DFT results

Crystal & Space group & Functional & Result \\
\hline
Sn2SSe3 & P-6m2 & r²SCAN+D3(BJ) & ρ 5.716 g/cm³; avg. NN distance r$_{NN}$ 2.730 Å; unit-cell edge length a 3.726 Å; unit cell dimension c 24.47 Å; ⟨d⟩ from the Sn site to its 6 NNs 2.730 Å \\
orthorhombic LuTiCo$_{11}$ & No. 44 & PBE & average volume per atom 12.3 Å³ per atom \\